{"compound": "GaAs", "system": "point defect Mnᵢ", "method": "HSE06", "closest manganese–arsenic distance, charge state +1 [Å]": 2.40}